Simulation summary

Crystal	Symmetry	Case	Theory	Remark	Result
amorphous Ga-Zn oxide (Ga:Zn = 5:1)	-	O atom (bonded to 3 Ga; 3.20 Å from the defect) at an O vacancy (charge 0; the missing O was bonded to 2 Ga and 2 Zn; nearest metals Zn at 1.6 Å, Ga at 1.6 Å, Zn at 2.2 Å, Ga at 2.3 Å and Ga at 3.2 Å)	LAK on r²SCAN geometries	such values missed their lab check; a learned potential made the glass; the sign means little, as η is near 1	NQCC C_Q for ¹⁷O -4.86 MHz
cyclo[CH(SiI3)CHCHCHCH]* → cyclo[CH(SiI2)CHCHCHCH]* + I* on the Si-terminated (111) surface of CoSi2	-	-	rev-vdW-DF2	this method missed its lab check	activation energy from the adsorbed reactant 0.69 eV; TS energy vs. gas-phase reactant -0.45 eV
HfZrO4	Pc, #7	oxygen divacancy (V(O)–V(O)), 0 charge state, polar o-phase, Hf and Zr ordered on alternate (001) planes, O site with O–Hf = 2.12–2.24 Å (×2) and O–Zr = 2.15–2.26 Å (×2)	r2SCAN meta-GGA	such values missed their lab check, which had only other elements	ΔEB(Zr 3d) w.r.t. perfect bulk (initial-state approx., 1 atom, 1.7 Å from defect center) -0.72 eV; ΔEB(Zr 3d) w.r.t. perfect bulk (initial-state approx., 1 atom, 2.9 Å from defect center) -0.50 eV; ΔEB(Zr 3d) w.r.t. perfect bulk (initial-state approx., 1 atom, 3.4 Å from defect center) -0.31 eV
non-defective In–O linkage near the a-SiO2/a-InGaZnO4 heterointerface (model 2)	-	0.4 Å into the amorphous SiO2 from interface 1, total charge 0, reaction: among the atoms of In-O + H2, a step that breaks H-H and forms In-H and O-H	r2SCAN meta-GGA	one path at one site in one model; a more direct path may be much lower; not checked against measurements	relative energy of the transition state (zero: separated neutral site and H2 gas molecule) 1.69 eV
oxygen vacancy in amorphous In–Ga–O (In:Ga = 3:1)	-	180-atom model no. 2, EF = E_CBM, chemical potential from ½O2	DD-PBE0	a learned potential made the glass; not checked against measurements	sum of the lowest formation energy and the long-range migration barrier, charge +2 3.67 eV
reaction Mo(N(CH3)2)4* → Mo(CH3NCH2)(N(CH3)2)3* + H* on Mo(110) precovered with 4.6 NH per nm²	-	lateral cell area: 1.75 nm²	rev-vdW-DF2	this method missed its lab check on clean surfaces' barriers	activation energy from the adsorbed reactant 0.37 eV; TS energy vs. gas-phase reactant -2.55 eV; transition-state destabilization relative to the clean surface, both energies referenced to the gas (positive = less stable) 1.07 eV
InGaZnO4	P2/m, #10	substitutional Ag impurity at the Ga site (Ag(Ga)), Ga and Zn ordered in rows, charge +1, spin 1/2, about Cs symmetry, nucleus: Zn with 4 O at 1.95 to 1.99 Å, 1.99 Å from the atom with the most spin, mean of 2 alike	DD-PBE0 on HSE06 geometries	the isotropic part lacks core polarization	a_iso(⁶⁷Zn) -13.9 MHz; axial hyperfine parameter b(⁶⁷Zn) (where A∥ = a + 2b) 2.17 MHz
O vacancy with added NH near the a-Al2O3/a-InGaZnO4 interface	-	0.6 angstroms inside the Al2O3 (amorphous) from interface 1	HISS	one site in one model; a lower structure may be missing; the passivant doesn't stay bonded at the defect; not checked against measurements	NH binding energy (positive = bound) vs. the free radical, charge state +2 before and after 0.47 eV; binding energy of NH relative to the isolated radical (Fermi energy at the a-InGaZnO4 valence-band maximum, positive if favourable) 0.47 eV; binding energy with respect to the gas-phase NH radical (positive when bound) for a Fermi level in the middle of the amorphous InGaZnO4 band gap 0.80 eV; BE w.r.t. free NH radical (EF at amorphous InGaZnO4 CB minimum, positive = bound) 4.36 eV
neutral hydrolysis of the Si–C bond of the SiC or SiCO model cluster Si(OH)F2-CH2SiH3 in water	-	microsolvated by 3 additional waters, in pure water, associative channel	PBE0-D3(BJ)/SMD//B3LYP-D4	this method missed its lab check	Gibbs free energy barrier at 25 °C (largest rise from the reactants or any preceding minimum) 158.8 kJ mol⁻¹; log10 k (Eyring, per bond, k in s⁻¹, 25 °C, pure water) -15.0
the reaction HI* → H* + I* on Si-terminated tetragonal MoSi2(112) precovered with 14.5 O per nm²	-	1.24 nm² cell	r²SCAN+rVV10//rev-vdW-DF2	the same calculation in rev-vdW-DF2 missed its lab check on clean surfaces' barriers; the layer has a lower arrangement that the search missed; the surface itself rearranges; may include a further rebuilding of the surface; the clean surface's value is doubtful	transition-state destabilization relative to the clean surface, both energies referenced to the gas (positive = less stable) -0.31 eV
gas-phase reaction ZrF3Cl → ZrF2Cl + F	-	-	a collision-limit estimate on ωB97M(2)//PBE0-D3(BJ)	not checked against measurements	upper bound on log10(k∞/s⁻¹) at 200 °C -53.3; upper bound on log10(k∞/s⁻¹) at 300 °C -41.0; upper bound on log10(k∞/s⁻¹) at 400 °C -32.3
amorphous 2:1:1 indium-gallium-zinc oxide	-	O atom (bonded to 2 In and 2 Zn; 3.70 Å from the defect) at interstitial H (charge +1; as a hydroxyl; nearest metals Zn at 2.4 Å, Ga at 2.5 Å, In at 2.7 Å, Zn at 2.8 Å and Ga at 3.1 Å)	HSE06 on r²SCAN geometries	such values missed their lab check; a learned potential made the glass; the sign means little, as η is near 1	NQCC C_Q for ¹⁷O 2.85 MHz